DFT results

Crystal & Space group & System & Method & Remark & Result & measured \\
\hline
AgAlGeS4 & P1 & - & TASK & - & median optical transition energy E_med 7.066 eV & - \\
Cu7 V1 & Fm-3m, No. 225 & - & HSE06 & - & density of electronic states g(E) within roughly 0.2 eV on either side of the Fermi level 0.324 states/eV per atom; spin polarization near EF -8.26 %; GH 44.82 GPa; VRH Young's modulus 119.4 GPa; elastic stiffness constant C11 147.4 GPa; elastic stiffness constant C12 104.6 GPa & - \\
O8 Ta1 Ti3 & R-3, No. 148 & - & PBEsol & - & net magnetic moment μ 0.05 μ_B/atom & - \\
Eu1 O6 Sr1 Ti2 & I-42m, No. 121 & - & LDA & - & density of electronic states g(E) within roughly 0.2 eV on either side of the Fermi level 1.019 states/eV per atom; spin polarization near EF 87.18 %; largest on-site spin moment 6.519 μB & - \\
Pt3 V2 Zn1 & P4/mmm, No. 123 & - & PET-OMat-S (machine-learned potential) & - & cell volume per atom 14.4 Å3/atom & - \\
Li3AcAs2 & P-3m1 & - & HSE06 & - & θD from elastic constants 323.7 K & - \\
Co1 Fe4 Sn2 & R-3m, No. 166 & - & PBEsol+DMFT & - & calculated E_gap 0.00 eV & - \\
FeCo2Pt5 & Cmmm & - & PBEsol & - & density ρ 17.49 g/cm3; mean nearest-neighbor separation 2.638 angstrom; unit-cell edge length a 7.562 angstrom; lattice parameter b 7.624 angstrom; unit cell dimension c 3.785 angstrom; average Pt-site bond length (12 nearest neighbors) 2.687 angstrom & - \\
Ga4 Rh2 Sc1 & R-3m, No. 166 & - & optPBE-vdW & - & E_f -0.62 eV/atom & - \\
Ga1 Li1 Pt1 Zr1 & F-43m, No. 216 & - & HSE06 & - & calculated minimum direct energy gap 2.370 eV; orientationally averaged effective hole mass (harmonic average) 0.675 m0; median optical transition energy E_med 3.868 eV & - \\
RhZn2Ga & P21/m & -0.5% biaxial strain in the (001) plane & PET-MAD-S 1.6 (machine-learned potential) & - & cell volume per atom 13.9 Å3/atom & - \\
In1 O1 P1 Zn1 & Pmc2₁, No. 26 & uniaxial strain ∥ [100]: -1.5% & r²SCAN & - & longest P–X distance (X = first-shell neighbor) 2.516 angstrom; strain averaged over the two transverse directions 0.635 % & - \\
Pb2ZnWO6 & Fm-3m & - & PBEsol & - & E_f -1.66 eV/atom & - \\
Ag1 Ba1 Hf1 Na1 S4 & I-4, No. 82 & - & WC & - & cell volume per atom 25.0 Å3/atom & - \\
Hf1 O5 W1 & C2/m, No. 12 & - & AM05 & - & orientationally averaged effective hole mass (harmonic average) 2.200 m0 & - \\
rock salt SrO & - & - & PBEsol & - & bulk modulus K 94 GPa & bulk modulus = 89.28 GPa (298 K, isothermal) \\
Au1 Cu1 Ge2 La1 & I-4m2, No. 119 & - & PET-OMAD-S (machine-learned potential) & without LO-TO splitting & highest Γ-point phonon frequency 240 cm-1 & - \\
F6 Os1 Pb1 & R-3m, No. 166 & - & HSE06 & doubtful & calculated E_gap 2.00 eV & - \\
Ca1 Cl3 Li1 & Cmc2₁, No. 36 & - & HSE06+D3(BJ) & - & electron band mass 0.47 m0 & - \\
Cu1 F1 O1 & Pna2₁, No. 33 & - & rVV10 & - & net magnetic moment μ 0.07 μ_B/atom & - \\
Bi2 C1 F2 & P-3m1, No. 164 & keeping the Y₂CF₂ lattice & PBEsol & - & elastic stiffness constant C44 70.11 GPa; Poisson's ratio (Voigt–Reuss–Hill average) 0.388; speed of sound (longitudinal, polycrystalline) 4.740 km/s; polycrystalline shear wave velocity 2.026 km/s; θD from elastic constants 280.1 K & - \\
O1 Sb4 Sc5 & Immm, No. 71 & - & MACE-MPA-0 (machine-learned potential) & - & E_f -1.12 eV/atom & - \\
Ba1 Pb4 S5 & Immm, No. 71 & - & r²SCAN & - & E_f -1.02 eV/atom & - \\
Hg2ZnSeTe2 & P3m1 & at 4 GPa & Stillinger-Weber (force field) & - & cell volume per atom 27.5 Å3/atom & - \\